Simulation summary

With r²SCAN+rVV10, we obtain for Rb2YbMgAs2 (P-4m2) a mn* parallel to the (001) plane of 0.47 mₑ and an effective electron mass in the c direction of 0.59 mₑ.

Calculations on KAlF4 (P4/mbm) with DFT-r2SCAN yield a mn* parallel to the (001) plane of 0.55 mₑ and an effective electron mass in the c direction of 0.55 mₑ.

Calculations on NbP4O12 (C2/c) with DFT-r2SCAN yield an electron effective mass along [10−1] of 28 mₑ, an effective electron mass in the b direction of 36 mₑ and an electron effective mass along a direction 10° from [101] of 50 mₑ.

With DFT-r2SCAN, we obtain for Li3Sc2NpSe6 (C2/m) an effective electron mass in the b direction of 0.56 mₑ, an effective electron mass at 5° to the a* axis of 0.60 mₑ and a me* at 5° from c of 0.86 mₑ.

With DFT-r2SCAN, we obtain for SrAl2O(BO3)2 (R-3c) a mn* parallel to the (001) plane of 0.57 mₑ and an effective electron mass in the c direction of 0.51 mₑ.

With r²SCAN+rVV10, we obtain for Rb2HfS3 (Cmcm) an effective electron mass in the c direction of 0.28 mₑ, an a-axis electron effective mass of 2.1 mₑ and an effective electron mass in the b direction of 6.4 mₑ.

With r²SCAN+U, we obtain for CdCr2SnO6 (R3) a mn* parallel to the (001) plane of 0.46 mₑ and an effective electron mass in the c direction of 0.47 mₑ.

With DFT-r2SCAN, we obtain for PuHO (P4/nmm) a mn* parallel to the (001) plane of 3.2 mₑ and an effective electron mass in the c direction of 1.8 mₑ.

With r²SCAN+U, we obtain for Li4TiMoO6 (C2) an electron effective mass along a direction 5° from [101] of 1.8 mₑ, an effective electron mass in the b direction of 2.5 mₑ and an electron effective mass along a direction 6° from [10−1] of 6.9 mₑ.

Calculations on C16H30Al2N2O2 (P-1) with r²SCAN+rVV10 yield an electron effective mass along a direction 27° from [101] of 1.4 mₑ, an electron effective mass along a direction 8° from [10−1] of 5.5 mₑ and an electron effective mass m* along a direction tilted 2° from the reciprocal axis b* of 24 mₑ.

Calculations on K3AsO3S (R3c) with DFT-r2SCAN yield a mn* parallel to the (001) plane of 0.55 mₑ and an effective electron mass in the c direction of 0.40 mₑ.

With r²SCAN+U, we obtain for BeCr2PaO6 (P1) an electron effective mass along a direction 11° from [110] of 12 mₑ, an electron mass 18° off the ab-plane normal of 16 mₑ and an electron effective mass along a direction 14° from [1−10] of 30 mₑ.

Calculations on Ag2PdAuCl6 (P1) with r²SCAN+rVV10 yield an electron effective mass along a direction 11° from [01−1] of 8.0 mₑ, an electron effective mass along a direction 21° from [1−10] of 17 mₑ and an electron effective mass along a direction 6° from [111] of 30 mₑ.

Calculations on LaSb3Te6 (P21/m) with r²SCAN+rVV10 yield an electron effective mass along a direction 3° from [100] of 0.25 mₑ, an effective electron mass in the b direction of 0.45 mₑ and an electron mass 3° off the ab-plane normal of 1.8 mₑ.

Calculations on 1T-SnSe2 (P-3m1) with r²SCAN+rVV10 yield a mn* parallel to the (001) plane of 0.31 mₑ and an effective electron mass in the c direction of 0.49 mₑ. In experiments on SnSe2 (P-3m1), the electron mass is 0.4 m_e (single crystal, effective mass, n-type, uncertainty 0.2) and the electron mass is 0.4 m_e (trigonal).

Calculations on CaNi3(P2O7)2 (P21/c) with r²SCAN+U yield an electron effective mass along [101] of 39 mₑ.

With r²SCAN+U+rVV10, we obtain for TlMnVBr6 (C2) an electron effective mass along [101] of 1.4 mₑ, an electron effective mass along a direction 2° from [10−1] of 4.3 mₑ and an effective electron mass in the b direction of 6.6 mₑ.

Calculations on C16H14O2 (P21212) with r²SCAN+rVV10 yield an effective electron mass in the c direction of 3.4 mₑ, an a-axis electron effective mass of 3.5 mₑ and an effective electron mass in the b direction of 5.1 mₑ.

With r²SCAN+rVV10, we obtain for ordered Cs0.5Na0.5AgPo (P-3m1) a mn* parallel to the (001) plane of 0.048 mₑ and an effective electron mass in the c direction of 0.14 mₑ.

With r²SCAN+rVV10, we obtain for K3TlCl4 (I4/mmm) a mn* parallel to the (001) plane of 0.45 mₑ and an effective electron mass in the c direction of 3.0 mₑ.

With r²SCAN+rVV10, we obtain for NbC2H6SeCl5 (Cmc21) an effective electron mass in the c direction of 2.9 mₑ and an a-axis electron effective mass of 15 mₑ.

Calculations on Y2MnScS6 (P21/c) with DFT-r2SCAN yield an electron mass 2° off the ab-plane normal of 1.4 mₑ, an electron effective mass along a direction 2° from [100] of 4.1 mₑ and an effective electron mass in the b direction of 5.2 mₑ.

With DFT-r2SCAN, we obtain for RbTlPtF6 (P312) a mn* parallel to the (001) plane of 6.6 mₑ and an effective electron mass in the c direction of 3.0 mₑ.

With r²SCAN+rVV10, we obtain for Ba2SeCl2 (P-3m1) a mn* parallel to the (001) plane of 0.68 mₑ and an effective electron mass in the c direction of 0.61 mₑ.

Calculations on Ca2Cd3O5 (C2/m) with DFT-r2SCAN yield an electron effective mass along a direction 18° from [10−1] of 0.25 mₑ, an electron effective mass along a direction 18° from [101] of 0.28 mₑ and an effective electron mass in the b direction of 0.30 mₑ.

With DFT-r2SCAN, we obtain for RbAlP2O7 (P-1) an electron effective mass along a direction 4° from [11−1] of 0.44 mₑ, an electron effective mass along a direction 22° from [1−10] of 0.54 mₑ and an electron effective mass along a direction 21° from [111] of 0.56 mₑ.

Calculations on Ba3Sn4P6 (P21/m) with r²SCAN+rVV10 yield an a-axis electron effective mass of 0.17 mₑ, an effective electron mass in the b direction of 1.2 mₑ and an effective electron mass along c* of 1.9 mₑ.

With DFT-r2SCAN, we obtain for BiHfSbO6 (P-31c) a mn* parallel to the (001) plane of 0.41 mₑ and an effective electron mass in the c direction of 0.75 mₑ.

With r²SCAN+rVV10, we obtain for RbAgZn2Cl6 (C2/c) an electron effective mass along a direction 30° from [101] of 0.39 mₑ, an electron effective mass along a direction 9° from [10−1] of 0.47 mₑ and an effective electron mass in the b direction of 0.52 mₑ.

Calculations on Ba2CaOs3O12 (C2) with DFT-r2SCAN yield an electron effective mass along a direction 27° from [101] of 4.3 mₑ, an electron effective mass along a direction 8° from [10−1] of 13 mₑ and an effective electron mass in the b direction of 21 mₑ.

With r²SCAN+rVV10, we obtain for CuAl5Te8 (P-42m) a mn* parallel to the (001) plane of 0.61 mₑ and an effective electron mass in the c direction of 0.34 mₑ.

Calculations on C17H18N2O (P-1) with r²SCAN+rVV10 yield an electron effective mass along a direction 19° from [100] of 6.6 mₑ, an electron mass 23° off the ab-plane normal of 22 mₑ and a conduction-band effective mass at 18° to the b direction of 24 mₑ.